Calculations on a bilayer of α-In2Se3 (fourfold side down) on α-In2Se3 (fourfold side up) in AcBbA AbBcA stacking (at -4% biaxial strain, sites lettered from the bottom, anions in capitals) with r2SCAN+rVV10 (remark: not checked against measurements; a layer's own planes slip at some shifts, so it may keep its form only by symmetry) yield a ΔE relative to AcBbA BcCaB stacking of 75.41 meV per unit cell and an interlayer distance between facing atomic planes of 3.858 angstrom.